Calculated properties

r²SCAN+rVV10 run on fluorinated α-Al2O3(0001) with 15.3 F/nm², reaction Al* + 3 F* + PMe3(g) → Al vacancy + AlF3(PMe3)(g) at a top Al atom (originally bonded to 3 O and 3 F), 1.37 nm² cell (remark: not checked against measurements) finished: overall reaction energy, normalized per atom removed = 3.18 eV
r²SCAN+rVV10 run on a free-standing (210) film of 3 cation layers cut from antipolar orthorhombic (Pbca) ZrO2, indexed on a 10.1 × 5.3 × 5.1 Å cell, bare (remark: not checked against measurements; it may have no barrier to the lower form; only metastable; the k-mesh can miss a band edge) finished: electron affinity χ referenced to the bulk CBM on the side with the higher vacuum level = 1.91 eV, EA (bulk band edge, lower-vacuum-level surface) = 1.65 eV
r²SCAN ΔSCF run on amorphous multicomponent oxide with In, Ga and Zn cations in a mole ratio of 3:1:1, Zn atom (neighbours O at 1.87, 1.94, 1.96 and 2.37 Å; nearest metal Zn at 2.79 Å; 2.82 Å from the defect) at interstitial H (charge +1; as a hydroxyl; nearest metals Zn at 2.4 Å, Zn at 2.4 Å, In at 2.6 Å, Zn at 2.8 Å and Zn at 2.9 Å) (remark: not checked against measurements; a learned potential made the glass; without the cell's charged background, about 0.2 eV higher per unit of positive charge) finished: Zn 2p chemical shift in binding energy, referenced to the average of all Zn sites in the defect-free film = 0.37 eV
DD-PBE0 on HSE06 geometries run on beta-silicon nitride, Cr substituting for Si, charge -2, spin 2, about Cs symmetry, nucleus: Cr with 4 N at 1.94 to 2.00 Å, part of the defect and with the most spin finished: site spin magnetisation (Voronoi-cell integration) = 3.495 electrons
DFT-HSE06 run on Σ3 (110) twist grain boundary in diamond-cubic Si (remark: not checked against measurements) finished: grain-boundary energy, γ_GB = 0.718 J m-2
rev-vdW-DF2 run on adsorbed AlHBr on Mo(110) (remark: this method missed its lab check; a bond is so stretched that an adsorbate may be little more than its pieces; some starts fell apart, so it may be short-lived) finished: formation energy relative to Al(s) and HBr(g) = -2.84 eV
r²SCAN with semicore states run on amorphous multicomponent oxide with In, Ga and Zn cations in a mole ratio of 1:1:2, O atom (bonded to 1 In, 1 Ga and 1 Zn at 1.85 to 2.15 Å), defect-free, quenched sample 6 (remark: such values missed their lab check; a learned potential made the glass) finished: nuclear quadrupole coupling constant C_Q of ¹⁷O = 6.71 MHz
DFT-PBEsol run on 4H-silicon carbide, V_C, 4H polytype, hexagonal (h) C site, charge +2 (remark: from a small supercell, whose images affect the defect strongly; a lower structure may have been missed; this charge state may not be the stable one) finished: vacancy–Si distance (3 nearest Si atoms) = 1.99 angstrom, d(vac–Si) for the 4th nearest Si atom = 2.03 angstrom